1. NiSi(001) [Pnma]/Bi₄Ge₃O₁₂(100) [I4̄3d]: r2SCAN+rVV10 with HSE06 band edges (remark: this method failed a lab check: a barrier's change between two metals on one substrate) barrier height Φ_Bp 2.95 eV
2. crystalline NbZrC₂ deposited on a-Al₂O₃, interfacial oxygen 2 nm⁻²: r2SCAN with HSE06 band edges (remark: a learned potential made the glass; doubtful) barrier height Φ_Bp 4.504 eV
3. crystalline HfVN₂ deposited on a-ZrO₂, interfacial oxygen 4.5 nm⁻²: r2SCAN with HSE06 band edges (remark: a learned potential made the glass; doubtful) barrier height Φ_Bp 3.549 eV
4. In3Zr on amorphous Al2O3: r2SCAN with HSE06 band edges (remark: a learned potential made the glass; doubtful) barrier height Φ_Bp 4.397 eV